First-principles data

Calculations on a shorted capacitor of polar (Pca21) Hf0.5Zr0.5O2 (001) between Mo(110) electrodes (8 cation planes thick, ordered alloy, bcc Mo strained to fit the film, abrupt single-domain model, polarization counted from cubic fluorite, with 1/2 O added and 1/2 H added for each outermost cation at its top interface, polarized toward the top interface) with RPBE on r2SCAN+rVV10 geometries (remark: not checked against measurements) yield a change in electron barrier height at the top interface relative to the stoichiometric interface of 0.04 eV.
Calculations on a shorted capacitor of polar (Pca21) Hf0.5Zr0.5O2 (111) between Rh(111) electrodes (6 cation planes thick, ordered alloy, fcc Rh strained to fit the film, abrupt single-domain model, polarization counted from cubic fluorite, with 1/2 O removed and 1/2 F added for each outermost cation at its top interface, polarized away from the top interface) with LDA on r2SCAN+rVV10 geometries (remark: not checked against measurements) yield a change in electron barrier height at the top interface relative to the stoichiometric interface of -0.29 eV.
With TASK on r2SCAN+rVV10 geometries, we obtain for a shorted metal-ferroelectric-metal structure of Pca2_1 ZrO2(111) with Ru(0001) as top and bottom electrodes (6 cation planes thick, hcp Ru strained to fit the film, abrupt single-domain model, polarization counted from cubic fluorite, with 1/2 H added for each outermost cation at its top interface, polarized toward the top interface) (remark: not checked against measurements) a change in electron barrier height at the top interface relative to the stoichiometric interface of -0.13 eV.
With LDA on r2SCAN+rVV10 geometries, we obtain for a shorted FeCAP made of (001)-oriented Pca21 Hf0.5Zr0.5O2 and (100)-oriented, oxygen-terminated IrO2 electrodes (8 cation planes thick, ordered alloy, rutile IrO2 strained to fit the film, abrupt single-domain model, polarization counted from cubic fluorite, with 1/2 O removed for each outermost cation at its top interface, polarized toward the top interface) (remark: not checked against measurements; an electrode reconstructed; the film became distorted at an interface; the reference film became distorted at an interface) a change in electron barrier height at the top interface relative to the stoichiometric interface of -0.02 eV.